Simulation summary

Crystal & Symmetry & System & expt. & Method & Remark & Effective mass of electrons [m_e] \\
\hline
rhombohedral SiGe & R3̄m, #166 & -0.75% (0001) biaxial strain & - & optB88-vdW & doubtful & 0.05 \\
TiS2 & P63mc & on the lattice of SnS2 & TiS2 (C6 (CdI2 type), P-3m1): electron mass = 1.5 m_e (9e+20 carriers per cm³, 298 K, n-type, slightly Ti-rich) & PBE+D3(BJ) & doubtful: the gap is so narrow that the bands may be inverted & 0.42 \\
wurtzite CdSe & P63mc & - & electron mass = 0.13 m_e (wurtzite, 300 K) & PBE+D3(BJ) & - & 0.06 \\
rhombohedral Sc₂CaSnO₆ & R3, #146 & - & - & DFT (r2SCAN) & - & 0.59 \\
Mg2Cd4ZnSe7 & R3m & +1% uniaxial strain along [0001] & - & DFT (PBEsol) & - & 0.09 \\
monoclinic TaNbO₅ & P2₁/m, #11 & +1.12% [100]/[010] shear strain & - & DFT (PBE) & - & 0.58 \\
monoclinic YScTa₂O₈ & P2, #3 & - & - & DFT (PBE) & doubtful & 1.81 \\
monoclinic SnPtS₄ & P2/m, #10 & - & - & r2SCAN+rVV10 & - & 0.51 \\